compound & space group & case & measured & method & result \\
\hline
ordered In$_{0.5}$Ga$_{0.5}$N & P-4m2 & +1.2% uniaxial strain along [001] & - & GGA-PBEsol & modulus of rigidity (Hill average) 73.33 GPa; Young's modulus E in the Hill approximation 190.3 GPa; elastic tensor component C$_{11}$ 281.0 GPa; elastic tensor component C$_{12}$ 58.06 GPa; elastic tensor component C$_{13}$ 127.2 GPa \\
AlBP$_{2}$ & P-4m2 & -0.75% biaxial strain in the (110) plane & - & GGA-PBEsol & modulus of rigidity (Hill average) 75.18 GPa; Young's modulus E in the Hill approximation 186.4 GPa; strain energy 1.250 meV per atom; average in-plane normal stress (+ tensile, − compressive) -1.591 GPa; VRH Poisson's ratio 0.240 \\
rock-salt SrS & Fm-3m & - & - & GGA-PBEsol & modulus of rigidity (Hill average) 34.65 GPa; Young's modulus E in the Hill approximation 85.45 GPa; elastic tensor component C$_{11}$ 122.9 GPa; elastic tensor component C$_{12}$ 18.55 GPa; elastic tensor component C$_{44}$ 26.20 GPa; highest Γ-point phonon frequency of the simulation cell 217.4 cm^-1 \\
MgZnSSe & P3m1 & -1% biaxial strain in the (0001) plane & - & GGA-PBEsol & modulus of rigidity (Hill average) 21.13 GPa; Young's modulus E in the Hill approximation 57.03 GPa; elastic tensor component C$_{11}$ 92.54 GPa; elastic tensor component C$_{12}$ 49.27 GPa; elastic tensor component C$_{13}$ 42.07 GPa \\
TiVSi2 & P4/mmm & - & - & MACE-MPA-0 (machine-learned potential) & modulus of rigidity (Hill average) 46.15 GPa; Young's modulus E in the Hill approximation 122.0 GPa; elastic tensor component C$_{11}$ 186.7 GPa; elastic tensor component C$_{12}$ 150.0 GPa; elastic tensor component C$_{13}$ 15.76 GPa; elastic tensor component C$_{33}$ 288.9 GPa \\
wurtzite HgTe & - & - & HgTe (F-43m): shear modulus 14.6 GPa (290 K, Hill average from single-crystal stiffnesses), Young's modulus 39.4 GPa (290 K, Hill average from single-crystal stiffnesses) & GGA-PBEsol & modulus of rigidity (Hill average) 13.69 GPa; Young's modulus E in the Hill approximation 37.00 GPa; elastic tensor component C$_{11}$ 60.96 GPa; elastic tensor component C$_{12}$ 35.54 GPa; elastic tensor component C$_{13}$ 27.01 GPa; elastic tensor component C$_{33}$ 72.59 GPa \\
WMoC & R3m & - & - & SevenNet-l3i5 (machine-learned potential) & modulus of rigidity (Hill average) 76.87 GPa; Young's modulus E in the Hill approximation 208.3 GPa; elastic tensor component C$_{11}$ 325.8 GPa; elastic tensor component C$_{12}$ 180.3 GPa; elastic tensor component C$_{13}$ 193.2 GPa; elastic tensor component C$_{33}$ 380.6 GPa \\
rock-salt SrTe & Fm-3m & +2.4% biaxial strain in the (111) plane & - & GGA-PBEsol & modulus of rigidity (Hill average) 20.71 GPa; Young's modulus E in the Hill approximation 51.12 GPa; strain energy 7.018 meV per atom; average in-plane normal stress (+ tensile, − compressive) 1.286 GPa; VRH Poisson's ratio 0.234 \\
ordered Cs$_{0.5}$Rb$_{0.5}$H & P4/mmm & - & - & PET-OMAD-S (machine-learned potential) & modulus of rigidity (Hill average) 8.02 GPa; Young's modulus E in the Hill approximation 19.99 GPa; highest Γ-point phonon frequency of the simulation cell 645.2 cm^-1; mixing energy relative to CsH and RbH in the Fm-3m structure 8.425 meV per atom; VRH Poisson's ratio 0.246; polycrystalline P-wave velocity 2.726 km/s \\
half-Heusler LuPdSb & - & - & - & PET-OMat-S (machine-learned potential) & modulus of rigidity (Hill average) 46.80 GPa; Young's modulus E in the Hill approximation 120.0 GPa; elastic tensor component C$_{11}$ 144.7 GPa; elastic tensor component C$_{12}$ 65.46 GPa; elastic tensor component C$_{44}$ 52.30 GPa; VRH Poisson's ratio 0.282 \\
GaAlPSb & Pmm2 & - & - & GGA-PBEsol & modulus of rigidity (Hill average) 37.33 GPa; Young's modulus E in the Hill approximation 94.27 GPa; VRH Poisson's ratio 0.263; H$_{V}$ (empirical estimate) 5.637 GPa; polycrystalline P-wave velocity 5.215 km/s \\
ordered ScAs$_{0.75}$P$_{0.25}$ & Pm-3m & - & - & PET-OMAD-S (machine-learned potential) & modulus of rigidity (Hill average) 52.35 GPa; Young's modulus E in the Hill approximation 132.2 GPa; highest Γ-point phonon frequency of the simulation cell 268.0 cm^-1; mixing energy relative to ScAs and ScP in the Fm-3m structure 7.120 meV per atom; VRH Poisson's ratio 0.263; polycrystalline P-wave velocity 5.909 km/s \\
KTaSe$_{3}$ & Pm-3m & - & - & PET-MAD-S 1.6 (machine-learned potential) & modulus of rigidity (Hill average) 36.03 GPa; Young's modulus E in the Hill approximation 92.66 GPa; elastic tensor component C$_{11}$ 146.9 GPa; elastic tensor component C$_{12}$ 34.66 GPa; elastic tensor component C$_{44}$ 26.58 GPa; VRH Poisson's ratio 0.286 \\
Si & - & at 6 GPa & Si (Fd-3m) at ambient pressure: shear modulus 66.2 GPa, Young's modulus 165 GPa (single crystal, whisker), C44 79 GPa (298 K), Poisson's ratio 0.23 (substrate, approximate); Si (cubic, Fd-3m) at ambient pressure: C11 166 GPa (single crystal, 298 K); Si (diamond, Fd-3m) at ambient pressure: C12 63.9 GPa (300 K) & PET-OMAD-S (machine-learned potential) & modulus of rigidity (Hill average) 51.15 GPa; Young's modulus E in the Hill approximation 133.3 GPa; elastic tensor component C$_{11}$ 161.2 GPa; elastic tensor component C$_{12}$ 88.35 GPa; elastic tensor component C$_{44}$ 64.20 GPa; VRH Poisson's ratio 0.303 \\
ordered In$_{0.5}$Al$_{0.5}$Sb & R3m & - & - & PET-OMAD-S (machine-learned potential) & modulus of rigidity (Hill average) 24.87 GPa; Young's modulus E in the Hill approximation 63.44 GPa; elastic tensor component C$_{11}$ 84.10 GPa; elastic tensor component C$_{12}$ 29.57 GPa; elastic tensor component C$_{13}$ 26.12 GPa; elastic tensor component C$_{33}$ 91.80 GPa \\
SrHCl & P4/nmm & - & - & PET-OMAD-S (machine-learned potential) & modulus of rigidity (Hill average) 24.52 GPa; Young's modulus E in the Hill approximation 61.55 GPa; elastic tensor component C$_{11}$ 77.18 GPa; elastic tensor component C$_{12}$ 21.72 GPa; elastic tensor component C$_{13}$ 31.20 GPa; elastic tensor component C$_{33}$ 56.10 GPa \\